DFT results

NiSi2 (space group Fm-3m, no. 225), free-standing (111) nanofilm (thickness 0.62 nm), 6 atomic layers, both faces Si-terminated and cut 0.78 Å above the next Ni layer, with 8 N atoms/nm² adsorbed in an ordered layer on the top face, 300 K, current along [1-21]; PBEsol on rescaled r2SCAN geometries (remark: not checked against measurements; for the clean film: a slightly lower magnetic state may exist); G_bal/G_bal,clean along the same crystal direction 0.840
TaGa3 (space group I4/mmm, no. 139), r2SCAN structure; LAK; ballistic-limit conductance per cross-sectional area, current crossing the (001) plane 0.172 ×10¹⁵ S/m²; ballistic-limit conductance per cross-sectional area, current crossing the (100) plane 0.154 ×10¹⁵ S/m²; ballistic-limit conductance per cross-sectional area, current crossing the (110) plane 0.151 ×10¹⁵ S/m²; ballistic-limit conductance per cross-sectional area, current crossing the (101) plane 0.160 ×10¹⁵ S/m²; ballistic-limit conductance per cross-sectional area, current crossing the (111) plane 0.155 ×10¹⁵ S/m²
gaseous HfCl(NMe2), name: chloro(dimethylamido)hafnium; B2GP-PLYP-D3(BJ)//ωB97X-D3(BJ) (remark: not checked against measurements); anion vertical electron detachment energy (VEDE) 0.76 eV
α-Al2O3 (space group R-3c), C on Al's site next to a vacancy of Al, charge +1, spin 3/2, about C1 symmetry, nucleus: O with 4 Al at 1.87 to 2.01 Å, 6.79 Å from the atom with the most spin; DD-PBE0 on HSE06 geometries (remark: a state with opposed spins is lower; the ground state is unsure); isotropic hyperfine interaction with the oxygen-17 nucleus -9.53 MHz; anisotropic ¹⁷O hyperfine coupling constant b (A∥ = a + 2b) -7.02 MHz; ¹⁷O quadrupolar coupling constant C_Q 3.12 MHz; net unpaired spin inside the atomic Voronoi polyhedron 0.117 electrons
rhodium–tantalum neutral-atom pair in isolation, lowest electronic state found, the interaction energy over the bare nuclei's repulsion; scalar-relativistic r2SCAN (remark: not checked against measurements; lacks spin-orbit coupling, which matters here); V(r)/[Z₁Z₂e²/(4πε₀r)] at a separation of 1.1 Å 0.00304; V(r)/[Z₁Z₂e²/(4πε₀r)] at a separation of 1.2 Å 0.00197; V(r)/[Z₁Z₂e²/(4πε₀r)] at a separation of 1.3 Å 0.00123; V(r)/[Z₁Z₂e²/(4πε₀r)] at a separation of 1.4 Å 0.000721; V(r)/[Z₁Z₂e²/(4πε₀r)] at a separation of 1.5 Å 0.000375; V(r)/[Z₁Z₂e²/(4πε₀r)] at a separation of 1.6 Å 0.000143
short-circuited CoSi2(111)/GaN(0001)/CoSi2(111) capacitor with a wurtzite film and Si-terminated electrodes, 8 cation planes thick, fluorite-type CoSi2 strained to fit the film, abrupt single-domain model; HSE06 band edges on the r2SCAN+rVV10 line-up (remark: this method missed its lab check; an electrode reconstructed; a band edge is near the Fermi level in r2SCAN+rVV10, so carriers may spill into the film; in GaN, electron barriers came out too high and hole barriers too low); Schottky barrier for electrons Φ_Bn (P away from the contact) 0.62 eV; Schottky barrier for electrons Φ_Bn (P toward the contact) 1.54 eV; p-type Schottky barrier with polarisation pointing away from the interface 2.61 eV; Φ_p (P pointing toward the interface) 1.69 eV
ZB InP, Na replacing In; r2SCAN+rVV10; sodium Bader net charge at a total defect charge of -2 0.79 e
zinc-blende GaSb (space group F-43m), C on Sb's site; DD-RSH-CAM (remark: this method missed its lab check); highest stable charge q 0.00 e; lowest stable charge state -1 e